Calculated properties

* gaseous Cu(NH2)2, name: diamidocopper: ωB97M-V//ωB97X-D3(BJ) (remark: not checked against measurements; the double hybrid and the other functionals disagree; spin-contaminated) vertical ionization potential 8.11 eV
* amorphous Al2O3 with 7.2 OH per nm², reaction butanal → butanal* (bound by its C and its O), 1.11 nm² cell: HSE06-D3(BJ)//r2SCAN+rVV10 (remark: not checked against measurements; one patch of a glass that a learned potential made; the product is barely a minimum; the slab has a lower form) ΔE_rxn (separated reactants → adsorbed products) -0.66 eV